Calculated properties

With harmonic transition-state theory on optB88-vdW//rev-vdW-DF2, we obtain for the loss of one Br atom from adsorbed SiBr<sub>3</sub> to the Mo(111) surface, leaving SiBr<sub>2</sub>* and Br* (remark: the same calculation in rev-vdW-DF2 missed its lab check on barriers) a log10 of the forward rate constant in s⁻¹ at 200 °C of 11.6, a log10 of the forward rate constant in s⁻¹ at 300 °C of 11.8, a log10 of the forward rate constant in s⁻¹ at 400 °C of 11.9 and a log10 of the reverse rate constant in s⁻¹ at 300 °C, per site at unit coverages of 2.3. With harmonic transition-state theory on rev-vdW-DF2, we obtain for the loss of one F atom from adsorbed IrF<sub>6</sub> to the Ir(211) surface, leaving IrF<sub>5</sub>* and F* (remark: this method missed its lab check on barriers) a log10 of the forward rate constant in s⁻¹ at 200 °C of 12.4, a log10 of the forward rate constant in s⁻¹ at 300 °C of 12.4, a log10 of the forward rate constant in s⁻¹ at 400 °C of 12.4, a log10 of the reverse rate constant in s⁻¹ at 300 °C, per site at unit coverages of -1.5 and a log₁₀ of the surface reaction probability per collision from the gas phase at 300 °C of 0.0.